Computed values

| crystal | symmetry | functional | remark | result |
|---|---|---|---|---|
| Mg<sub>16</sub>VAl<sub>12</sub> | R3m | r2SCAN | - | V 3d orbital occupancy per atom 4.0; band center ε_3d − E<sub>F</sub> of occupied V states -1.22 eV; Al 3p orbital occupancy per atom 3.0; band center ε_3p − E<sub>F</sub> of occupied Al states -3.22 eV |
| La<sub>5</sub>Au<sub>2</sub>Sn | I4/mcm | r2SCAN | - | first-neighbor distance r(La–Au) 3.19 Å; first-neighbor distance r(La–Sn) 3.48 Å |
| ScPtZnIn | F-43m | r2SCAN | metallic, and in good metals electrons carry most of the heat | ratio of bulk modulus to shear modulus 4.42; longitudinal wave velocity 3.99 km/s; transverse elastic wave velocity v<sub>t</sub> 1.66 km/s; mean acoustic wave velocity 1.88 km/s; Debye characteristic temperature 215 K; minimum lattice thermal conductivity κ<sub>min</sub> 0.60 W m⁻¹ K⁻¹ |
| Li<sub>2</sub>TiV<sub>2</sub>S<sub>6</sub> | C2/m | HSE06 | - | calculated energy band gap 0.88 eV |
| NaAlH<sub>3</sub> | Imm2 | r2SCAN | - | energy above the ground-state hull 55 meV atom⁻¹; cohesion energy 2.50 eV per atom; density ρ 1.22 g/cm3 |
| C<sub>12</sub>H<sub>8</sub>Cl<sub>2</sub>MnN<sub>4</sub> | P2<sub>1</sub>/c | r2SCAN+rVV10 shifted to the HSE06 gap | - | photon energy hν at the 1 per micron onset of direct absorption 3.21 eV; calculated absorption onset energy minus bandgap 0.00 eV; photon energy hν at the 10 per micron onset of direct absorption 5.64 eV; α<sub>dir</sub>(589 nm) 0.00 per μm; ideal solar cell efficiency for a 0.5 μm thick absorber with direct absorption only 2.2 % |
| AcCdSi | Imma | r2SCAN | - | unscreened Drude ħω_p 3.77 eV; lowest bare plasma energy over all polarisations 2.82 eV; position of the lowest plasmon resonance 11.57 eV; solar energy absorption of an opaque layer 47 %; visible light transmission (VLT) through a 10 nm film 25 %; bandwidth of hyperbolic dispersion 0.00 eV |
| BaMnH<sub>2</sub>Cl<sub>8</sub> | C2/m | r2SCAN+U+rVV10 | - | absolute value of eQV_zz/h at the manganese nucleus 14.1 MHz; highest pure quadrupole resonance frequency of manganese 4.11 MHz; principal EFG component V<sub>zz</sub> at the H site 1.14 ×10²¹ V/m²; η<sub>Q</sub>(H) 0.05; absolute value of eQV_zz/h at the hydrogen nucleus 0.079 MHz; highest pure quadrupole resonance frequency of hydrogen 0.060 MHz |